substrate-free ZrO2 film with a thickness of 8 cation layers, cut parallel to the (101) plane of the polar Pca21 crystal, P along [001], double-sided H2O adsorption (2 per face) with 1 H⁺ removed at P+ and re-adsorbed at P−, all per 37 Å² cell by r2SCAN+rVV10 (remark: not checked against measurements) => surface stress f along the 5.06 Å cell axis (f > 0 for tension) 0.39 N/m, tension-positive surface stress at right angles to the cell's 5.06 Å side 1.66 N/m, absolute in-plane shear surface stress parallel to the 5.06 Å cell edge 0.33 N/m